PBEsol gives Cd substituting for Zn (site 1 of 5) in IrZn15 (space group P-6m2) (1 in 45) a density of states N(E) averaged over approximately EF ± 0.4 eV of 0.269 states/eV per atom. AM05 predicts that neutral Alᵢ in TiNiSi-type YPdAl (cell size N_atoms = 24) has a density of states N(E) averaged over approximately EF ± 0.4 eV of 0.564 states/eV per atom. r2SCAN gives neutral Al_Mo in Mo₂Zn₉Al₃ intermetallic (space group P3̄m1, trigonal) (cell size N_atoms = 42) a density of states N(E) averaged over approximately EF ± 0.4 eV of 0.234 states/eV per atom. r2SCAN+D3(BJ) gives Ta₂MoWS₃Se₅ (space group Cm, monoclinic) a density of states N(E) averaged over approximately EF ± 0.4 eV of 0.331 states/eV per atom and an energy of mixing ΔE_mix (reference states: Ta₂Mo₂S₃Se₅ and Ta₂W₂S₃Se₅, both in space group Cm) of -0.615 meV atom⁻¹.